First-principles data

aqueous [Fe(C6H12NO4)(H2O)2]²⁺, distorted octahedral, sextet, ligand bound by 2 alcohol OH, 1 amine N and 1 carboxyl O, protonated at coordinated alcohol O ×2; ligand, in any protonation state: bicinate by B3LYP-D4/C-PCM with no outer waters => r(Fe–O_carboxyl) 1.930 Å, Fe–OH bond length to the ligand's alcohol group 2.072 Å, bond length d(Fe–N) to the amine donor 2.204 Å, shortest Fe–OH2 bond length 2.040 Å, longest Fe–OH2 bond length 2.069 Å